compound & space group & system & functional & result \\
\hline
tetragonal lithium tetrachlorogallate (LiGaCl₄) & I4̄ & gap: HSE06, wavelength: 589, thickness: 500 & r2SCAN+rVV10 with independent particles and HSE06's gap, at long wavelengths & static refractive index in the independent-particle approximation 1.67; Δn(ω→0) in the IPA 0.001 \\
triclinic Zn₃PoBr₄ & P1 & - & HSE & computed lowest direct bandgap 3.16 eV \\
orthorhombic NaSiPS & I2₁2₁2₁ & wavelength: 1550 & at 1550 nm, r2SCAN carried to HSE06's gap by Miller's rule & highest phase-matchable effective SHG coefficient at 1550 nm 0.00 pm/V; d_eff²/n³ for phase-matched SHG at 1550 nm 0.00 pm²/V²; powder d_eff (λ = 1550 nm) 17.40 pm/V; d_max (all polarizations parallel, 1550 nm) 23.77 pm/V \\
rhombohedral K2Sn2O3 & R-3m & - & r²SCAN & lowest optical phonon frequency -47 cm^-1 \\
monoclinic HoCCl & C2/m & - & r2SCAN+rVV10 & crystal density 6.11 g/cm3; energy relative to competing phases 24 meV/atom; total density of states (TDOS) at E_F 0.22 per eV per atom \\
orthorhombic VTiB₂ & Amm2 & - & r²SCAN & intraband plasma energy at the r2SCAN level 4.52 eV; r2SCAN resistivity of a square wire of width 8 nm at 300 K 14.3 μΩ cm; phonon contribution to the resistivity at 77 K (Ziman formula, r2SCAN meta-GGA) 0.51 μΩ cm; r2SCAN relative temperature coefficient of the electron-phonon resistivity, d(ln ρ)/dT, at 300 K 0.50 % per K; Drude relaxation time at 300 K 17.2 fs; resistivity anisotropy ρ_max/ρ_min (r2SCAN) 2.72 \\
cubic PbCuLi₂ & F4̄3m & - & PBEsol with the coupling to phonons & γ 3.30 mJ/(mol K²) \\
RbB2F7 & C2 & - & r2SCAN+rVV10 & crystal density 2.65 g/cm3; energy relative to competing phases 19 meV/atom; cohesive energy per atom 5.12 eV per atom \\